Computed values

formula & space group & case & method & remark & result \\
\hline
(11-20) Hf2TiNbN4 surface & R3m, No. 160 & 7.8 Å thin film & DFT (PBEsol) & - & surface formation energy 2.82 J m-2 \\
Sc3AsS2 & P-3m1, No. 164 & - & r2SCAN meta-GGA & - & mean atomic volume 18.6 A^3/atom \\
(100) Cs2NiBr5 surface & I4mm, No. 107 & 11.3 Å thin film & r²SCAN+rVV10 & - & ionization energy 6.25 eV \\
ZnSiO3 ilmenite & - & Rh atom occupying a Si lattice site (Rh(Si)), sublattice concentration 1/8 & DFT (PBEsol) & - & ΔE_sub 6.78 eV \\
La8As4PSe3 & R-3m, No. 166 & neutral As-site vacancy (V(As)) (site 2 of 2), 32-site supercell & HSE06 hybrid DFT & - & DOS within ~0.4 eV of EF 0.336 states/eV per atom \\
In4Ga3As2Sb5 & P1, No. 1 & neutral Ga antisite on the As site (Ga(As)) (next to 1 Ga and 5 In), 28-atom supercell, referenced to the pure elements & DFT (PBEsol) & - & defect formation energy 0.40 eV \\
V2Fe3Al & - & (101) thin film, thickness ≈ 11 Å, indexed as {310} in the underlying cubic cell, Cu substituted for the outermost Fe & DFT (PBEsol) & - & net magnetization 0.09 μ_B/atom \\
Ti6GaC & R-3 & - & r2SCAN meta-GGA & - & DOS within ~0.2 eV of EF 0.880 states/eV per atom \\
NbMo2S5Se & Cm, No. 8 & - & rev-vdW-DF2 & - & mean atomic volume 18.5 A^3/atom \\
Sr2V2O7 & - & (110) thin film, slab thickness of about 12 Å, surface indexed in the ordered cell & HISS & - & calculated E_gap 5.74 eV \\
Zn3S2Te & P6_3mc, No. 186 & As atom occupying a Te lattice site (As(Te)), sublattice concentration 1/6 & HSE06 hybrid DFT & doubtful: the k-mesh, or the interpolation on it, may be too coarse & calculated largest energy gap near the Fermi level 1.053 eV; total magnetic moment per cell 0.000 μB; largest on-site spin moment 0.021 μB \\
Sn2SiGe3 & P1, No. 1 & neutral Sn-site vacancy (V(Sn)) (next to 3 Ge and 1 Sn), 24-atom supercell, referenced to the pure elements & r2SCAN meta-GGA & - & defect formation energy 2.16 eV \\
hexagonal WSi2 & P6222 & P substituting for Si, 1 in 18 & N12 & - & ΔE_sub 1.00 eV \\
Ga4Al2P3As3 & Pm, No. 6 & neutral P antisite on the As site (P(As)) (site 2 of 3), 24-site supercell & GW (G₀W₀@r²SCAN) & - & calculated largest energy gap near the Fermi level 1.927 eV; calculated HOMO-LUMO energy gap ΔEHL 1.927 eV \\
CaTl3 & Pm-3m & - & mBEEF & doubtful: it includes the strain energy of another functional's geometry & E_form -0.32 eV atom⁻¹ \\
(110) HfZr4C4N surface & I4/mmm, No. 139 & 4.6 Å thin film & r2SCAN meta-GGA & - & surface formation energy 1.79 J m-2 \\
NaYPO4F & C2/m, No. 12 & Hf atom occupying an Y lattice site (Hf(Y)), sublattice concentration 1/4 & HSE06 hybrid DFT & doubtful: differences from other cells or methods may come from unequal k-meshes, smearings or other settings & largest on-site spin moment 0.507 μB \\
Sc4ZnPt7 & P1, No. 1 & two solute atoms near each other & r²SCAN+SOC & doubtful: it includes the strain energy of another functional's geometry & pair association energy (negative favors association) 0.461 eV \\
Fe2P2O7 & P2_1/c, No. 14 & - & PBEsol+DMFT & - & max. long-lived d moment (PM state) 3.880 μB; largest instantaneous d-shell moment m_inst 3.896 μB \\
NbPd2Al3 & P4/mmm & (101) surface, 5.6 Å film & HSE06 hybrid DFT & - & calculated E_gap 0.00 eV \\
PtNi3Al4 & I4/mmm & - & rev-vdW-DF2 & - & DOS within ~0.4 eV of EF 0.438 states/eV per atom \\
La5Rh2Au & Fmmm, No. 69 & Ag atom occupying a Rh lattice site (Ag(Rh)), sublattice concentration 1/8 & DFT (PBEsol) & - & ΔE_sub 1.22 eV \\
MnNi3S4 & P-43m, No. 215 & Sb atom occupying a Mn lattice site (Sb(Mn)), sublattice concentration 1/4 & DFT-LDA & - & DOS within ~0.4 eV of EF 0.737 states/eV per atom \\
V3Ag2 & I4/mmm & (110) surface, 6.4 Å film & r²SCAN+SOC & doubtful: it includes the strain energy of another functional's geometry & surface formation energy 1.84 J m-2 \\